Computed values

Compound  Symmetry  System  Method  Remark  Result
Co2Cu  P-3m1, trigonal  -  PBE  -  density of states within about 0.2 eV of the Fermi level 0.711 states/eV per atom; mean Fermi velocity 3.837 10⁵ m/s; spin polarisation near the Fermi level -53.81 %; largest spin moment on one atom 1.616 μB
PdPtNi6  P4/mmm  -  PBEsol  -  lattice constant a 3.594 Å; lattice constant c 7.188 Å; density 11.69 g/cm³; mean distance to the nearest neighbour 2.541 Å; shortest distance from Ni to its first shell of neighbours 2.540 Å; longest distance from Ni to its first shell of neighbours 2.542 Å
B2 RuSc  -  (001) biaxial strain, ε = +1.5%  PBE  without LO-TO splitting  top optical phonon 203 cm-1
ordered Hf0.25Zr0.25Ti0.5O2  Cm, monoclinic  -  PBE  -  energy of formation -3.3 eV/atom
Ba2O9SrTi3  P4mm, tetragonal  -  PBE  -  lattice constant a 3.966 Å; lattice constant c 12.40 Å; density 5.532 g/cm³; mean distance to the nearest neighbour 2.078 Å
ordered Hf2In0.5Al0.5C  P-6m2, hexagonal  -  r2SCAN  -  density of states within about 0.2 eV of the Fermi level 0.257 states/eV per atom
KZnLaH6  P3m1  +4.5% shear strain between [0001] and [1-100]  r²SCAN+D3(BJ)-ATM  -  energy relative to the unstrained cell 2.572 meV/atom; shear stress 1.616 GPa
InNa3Se2  Pmmm, orthorhombic  -  LDA  without LO-TO splitting  top optical phonon 303 cm-1
Ta3Zn  Pmm2, orthorhombic  -  PBEsol  -  density 14.84 g/cm³; mean distance to the nearest neighbour 2.797 Å; lattice constant a 2.797 Å; lattice constant b 4.764 Å; lattice constant c 5.107 Å; mean distance from the Ta site to its 12 nearest neighbours 2.890 Å
hcp Re  P63/mmc  +0.8% uniaxial strain along [1-100]  LDA  -  density of states within about 0.2 eV of the Fermi level 0.825 states/eV per atom
SiC (silicon carbide)  P-6m2, hexagonal  under uniaxial strain of -1% in the [1-100] direction  r²SCAN+rVV10  -  mean transverse strain 0.179 %
CoFe3MnNi  P4mm, tetragonal  -  PBEsol  doubtful  density of states within about 0.2 eV of the Fermi level 1.140 states/eV per atom; spin polarisation near the Fermi level -4.71 %; largest spin moment on one atom 2.332 μB